Computed values

formula; symmetry; functional; result; observed
SbTaO4; Cmmm; MACE-MPA-0+D3(BJ) (machine-learned potential); "GH 50.20 GPa; isotropic Young's modulus in the Voigt–Reuss–Hill (VRH) scheme 136.1 GPa; Poisson's ratio (Voigt–Reuss–Hill average) 0.356; longitudinal wave velocity of the polycrystalline aggregate 5.533 km/s; vt (polycrystal) 2.617 km/s; elastic Debye temperature θD 365.1 K"; -
wurtzite AlAs; -; TPSS; "GH 39.67 GPa; isotropic Young's modulus in the Voigt–Reuss–Hill (VRH) scheme 100.3 GPa; C11 129.0 GPa; C12 47.84 GPa; C13 33.98 GPa"; AlAs (F-43m): shear modulus 44 GPa, Young's modulus 116 GPa
Cd5Hg2SeTe6; #44; Stillinger-Weber (force field); "GH 19.25 GPa; isotropic Young's modulus in the Voigt–Reuss–Hill (VRH) scheme 50.38 GPa; Poisson's ratio (Voigt–Reuss–Hill average) 0.308; longitudinal wave velocity of the polycrystalline aggregate 3.267 km/s; vt (polycrystal) 1.720 km/s; elastic Debye temperature θD 178.6 K"; -
TiZr2VN4; #99; MACE-MPA-0 (machine-learned potential); "GH 107.9 GPa; isotropic Young's modulus in the Voigt–Reuss–Hill (VRH) scheme 279.9 GPa; C11 396.2 GPa; C12 186.8 GPa; C13 138.4 GPa; C33 360.2 GPa"; -
TiS2; #122; GGA-PBEsol; "GH 9.34 GPa; isotropic Young's modulus in the Voigt–Reuss–Hill (VRH) scheme 23.01 GPa; C11 23.93 GPa; C12 2.22 GPa; C13 13.21 GPa"; -
SrZrSb2; #166; PET-MAD-S 1.6 (machine-learned potential); "GH 30.67 GPa; isotropic Young's modulus in the Voigt–Reuss–Hill (VRH) scheme 77.07 GPa; C11 93.79 GPa; C12 23.12 GPa; C13 40.25 GPa; C33 79.81 GPa"; -
LiBiHf2O6; #225; LDA; "GH 86.75 GPa; isotropic Young's modulus in the Voigt–Reuss–Hill (VRH) scheme 226.1 GPa; C11 403.9 GPa; C12 84.97 GPa; C44 56.29 GPa"; -
CdZn5Se3Te3; #156; GGA-PBEsol; "GH 20.65 GPa; isotropic Young's modulus in the Voigt–Reuss–Hill (VRH) scheme 54.84 GPa; C11 80.42 GPa; C12 40.92 GPa; C13 32.83 GPa; C33 104.7 GPa"; -